1. InGaAlN3 [P3m1], -2.4% equibiaxial strain in (0001): DFT-PBEsol K0 195 GPa
2. BeZnS2 [P-4m2], +0.5% uniaxial strain along [100]: DFT-PBEsol K0 87 GPa
3. cubic Laves phase LaRh2: PET-MAD-S 1.6 (machine-learned potential) K0 135 GPa
4. rock-salt NaCl [Fm-3m]: DFT-PBEsol K0 27 GPa; vs lab value: bulk modulus 24 GPa (NaCl structure, 298 K, adiabatic)
5. Ge5Si [I-4m2]: PET-OMAD-S (machine-learned potential) K0 69 GPa
6. rock-salt baria: DFT-PBEsol K0 78 GPa; vs lab value: bulk modulus 72 GPa (adiabatic)
7. anti-CdCl2-type cesium monoxide, at p = 1.5 GPa: PET-OMAD-S (machine-learned potential) K0 18 GPa
8. metallic rhodium: DFT-PBEsol K0 297 GPa; vs lab value: bulk modulus 270.4 GPa (298 K, isothermal)
9. Ga2Ge [I4/mcm]: MACE-MPA-0 (machine-learned potential) K0 54 GPa
10. NiCuAl [P3m1]: DFT-r2SCAN K0 152 GPa
11. BAlSb2 [R3m]: PET-OMAD-S (machine-learned potential) K0 65 GPa
12. ordered Ta0.5Nb0.5Al3 [Cmmm]: DFT-PBEsol K0 137 GPa
13. Cu2ZnGeTe4 [I-42m]: DFT-PBEsol K0 56 GPa
14. cubic dilithium sulfide: DFT-PBEsol K0 42 GPa; vs lab value: bulk modulus 52 GPa
15. ordered HgS0.5Te0.5 [P3m1]: DFT-PBEsol K0 48 GPa
16. TaWNb2 [F-43m]: DFT-r2SCAN K0 215 GPa
17. BNO4 [I-4]: PET-OMAD-S (machine-learned potential) K0 123 GPa
18. 3R-tungsten(IV) selenide: rev-vdW-DF2 K0 50 GPa; vs lab value: WSe2 (P63/mmc): bulk modulus 72 GPa
19. gallium(III) antimonide, +2% uniaxial deformation along [001]: DFT-PBEsol K0 50 GPa; vs lab value: unstrained GaSb (zincblende, F-43m): bulk modulus 57 GPa
20. SrSn [Cmcm]: PET-OMAD-S (machine-learned potential) K0 33 GPa
21. WSi [Pm-3m]: DFT-PBEsol K0 250 GPa
22. Zr2TiC3 [I4/mmm]: DFT-PBEsol K0 239 GPa
23. BAl2AsSb2 [I-4m2]: DFT-PBEsol K0 72 GPa
24. AuInO2 [P6_3/mmc]: DFT-PBEsol K0 136 GPa